Calculated properties

Compound, Method, Shortest bond from adsorbate C to surface Ru [Å], Shortest bond from adsorbate O to surface Ru [Å], Longest C-C bond length within the adsorbate [Å], C-O bond length within the adsorbate [Å]
adsorbed cyclo-C(CCH)CHCH(O)CHCH on the (10-11) surface of ruthenium, rev-vdW-DF2, 2.03, 2.06, 1.53, 1.46